Computed values

IrSn8 [P-62m, no. 189] | r2SCAN | density of states within about 0.2 eV of the Fermi level: 0.468 states/eV per atom
V5WRu4 [P4/mmm] | r2SCAN | density of states within about 0.2 eV of the Fermi level: 1.166 states/eV per atom | shear modulus (Hill average): 107.4 GPa | Young's modulus (Hill average): 284.4 GPa | elastic constant C11: 417.6 GPa | elastic constant C12: 194.4 GPa | elastic constant C13: 195.5 GPa
C4NbW2Zr [P2/m, no. 10], using the HfZrW2C4 cell parameters | optB88-vdW | density of states within about 0.2 eV of the Fermi level: 0.372 states/eV per atom
Co2Pt3 [Cmmm, no. 65] | AM05 | density of states within about 0.2 eV of the Fermi level: 1.004 states/eV per atom | spin polarisation near the Fermi level: -63.72 % | largest spin moment on one atom: 1.922 μB
Pt2Sn2Y [I4/mmm, no. 139] | WC | density of states within about 0.2 eV of the Fermi level: 0.514 states/eV per atom
CV2 [P-3m1, no. 164] | AM05 | density of states within about 0.2 eV of the Fermi level: 0.493 states/eV per atom
Ag7Sn2 [P-3m1, no. 164], using the Ag7Al2 cell parameters | MS0 | density of states within about 0.2 eV of the Fermi level: 0.219 states/eV per atom
C5MoNbSi3 [P3m1, no. 156] | vdW-DF-C09 | density of states within about 0.2 eV of the Fermi level: 0.368 states/eV per atom
Pd5V [Cmmm, no. 65], biaxially strained by -2.4% in the (100) plane | LDA | density of states within about 0.2 eV of the Fermi level: 0.955 states/eV per atom | spin polarisation near the Fermi level: 33.03 % | largest spin moment on one atom: 0.633 μB
Cr8Re [I4/mmm, no. 139] | TM | density of states within about 0.2 eV of the Fermi level: 0.774 states/eV per atom
SiTi [P213, no. 198], using the MnSi cell parameters | r2SCAN | density of states within about 0.2 eV of the Fermi level: 0.679 states/eV per atom
Co2CrTe4 [C2/m, no. 12], using the CrRh2Te4 cell parameters | BLYP | density of states within about 0.2 eV of the Fermi level: 0.520 states/eV per atom | spin polarisation near the Fermi level: 55.68 % | largest spin moment on one atom: 3.037 μB
SiTe2 [I4/mcm] | r2SCAN-L (remark: doubtful) | density of states within about 0.2 eV of the Fermi level: 0.258 states/eV per atom
RuZn7 [Fm-3m], -2% uniaxial strain along [001] | r2SCAN | density of states within about 0.2 eV of the Fermi level: 0.463 states/eV per atom | uniaxial stress, positive in tension: -1.676 GPa
Nb4Ta3Mo2 [P-3m1], at 4 GPa | r2SCAN (remark: doubtful) | density of states within about 0.2 eV of the Fermi level: 0.954 states/eV per atom
IrSn2 [I4/mcm, no. 140], using the CoSn2 cell parameters | r2SCAN | density of states within about 0.2 eV of the Fermi level: 0.268 states/eV per atom